| formula | symmetry | case | theory | C–O nearest-neighbour bond length for charge +4 [Å] | C–O nearest-neighbour bond length for charge +2 [Å] | C–O nearest-neighbour bond length for charge -1 [Å] | C–O nearest-neighbour bond length for charge -2 [Å] |
|---|---|---|---|---|---|---|---|
| rhombohedral BaTiO3 | R3m | interstitial C | HSE06 | 1.27 | 1.27 | 1.30 | 1.34 |